crystal	symmetry	case	theory	result
NaSn2	Fmmm, #69	-	PW91	density of states within about 0.2 eV of the Fermi level 0.435 states/eV per atom; mean Fermi velocity 9.274 10⁵ m/s
HfTi3N4	C2/m, #12	-	r2SCAN meta-GGA	density of states within about 0.2 eV of the Fermi level 0.409 states/eV per atom
InGeSbTe4	I-4m2	-	r2SCAN meta-GGA	density of states within about 0.2 eV of the Fermi level 0.316 states/eV per atom
TiBr3	-	atomically thin sheet, uniaxial strain εxx = -1.5%, x ∥ shortest lattice vector	DFT (PBEsol)	density of states within about 0.2 eV of the Fermi level 0.478 states/eV per atom; spin polarisation near the Fermi level 99.53 %; largest spin moment on one atom 0.772 μB; energy relative to the unstrained cell 0.873 meV/atom; uniaxial stress, positive in tension -0.468 N/m